Compound & Space group & Method & Modulus of elasticity in shear [GPa] & Young's modulus of elasticity [GPa] \\
\hline
Ni$_8$Ge$_3$O$_{12}$(AsO$_4$) & Pm, No. 6 & DFT (r2SCAN) & 69 & 186 \\